| compound | case | method | remark | result |
|---|---|---|---|---|
| bare W(110) | ordered monolayer of the phosphonic acid C12H24F3O3P (R-PO(OH)2 → RPO3H* + ½ H2, R = 12,12,12-trifluorododecyl), 3.54 molecules per nm², 1 per cell | optB88-vdW on rev-vdW-DF2 geometries | this kind of calculation missed its lab check; such changes were mostly too negative; noisy by about 0.05 eV | change in work function on coating -1.33 eV |
| pristine m-WO₃(001) | ordered monolayer of the sulfonic acid C8H18O3S (R-SO3H → RSO3* + H*, R = octyl, H* on a surface anion), coverage 3.69 molecules nm⁻², 2 per surface cell | optB88-vdW on rev-vdW-DF2 geometries | this kind of calculation missed its lab check; such changes were mostly too negative | change in work function on coating (the step in the vacuum level, with no band bending) -0.36 eV |
| bare monoclinic HfO2(-111) | ordered monolayer of the amine C8H19N (R-NH2 → RNH2*, R = octyl), 4.58 molecules per nm², 2 per cell | BEEF-vdW on rev-vdW-DF2 geometries | this kind of calculation missed its lab check; such changes were mostly too negative | change in work function on coating (the step in the vacuum level, with no band bending) -2.70 eV |
| bare Mo(110) | ordered monolayer of the thiol C11H24S (R-SH → RS* + ½ H2, R = undecyl), 4.09 molecules per nm², 2 per cell | r²SCAN+rVV10 on rev-vdW-DF2 geometries | this kind of calculation missed its lab check; such changes were mostly too negative | change in work function on coating -1.93 eV |